Simulation summary

At the PBEsol on r²SCAN geometries level, Ir migration by the vacancy mechanism in OsAl (Pm-3m) (on Os's site, paired with a vacancy of Os, rich limits set by the pure elements or spontaneous vacancies, ignoring other compounds) (remark: the same calculation in r2SCAN missed its lab check; an upper bound; diffusion in real samples may be far faster) shows a diffusion activation energy at the equilibrium vacancy concentration under Os-rich conditions of 4.41 eV and a diffusion activation energy at the equilibrium vacancy concentration under Al-rich conditions of 3.71 eV. According to RPBE on r²SCAN geometries, vacancy-mediated migration of Mn in Ni2Al3 (P-3m1) (on Al's site, paired with a vacancy of Al, rich limits set by the pure elements or spontaneous vacancies, ignoring other compounds) (remark: the same calculation in r2SCAN missed its lab check; an upper bound; diffusion in real samples may be far faster) has a diffusion activation energy at the equilibrium vacancy concentration under Ni-rich conditions of 2.40 eV and a diffusion activation energy at the equilibrium vacancy concentration under Al-rich conditions of 3.39 eV. At the PBEsol on r²SCAN geometries level, vacancy-mediated migration of Au in vanadium nitride (VN) (P-6m2) (on V's site, paired with a vacancy of V, rich limits set by the pure elements or spontaneous vacancies, ignoring other compounds) (remark: the same calculation in r2SCAN missed its lab check; a structure wasn't relaxed in its final electronic state; diffusion in real samples may be far faster) shows a diffusion activation energy at the equilibrium vacancy concentration under V-rich conditions of 7.27 eV and a diffusion activation energy at the equilibrium vacancy concentration under N-rich conditions of 4.52 eV.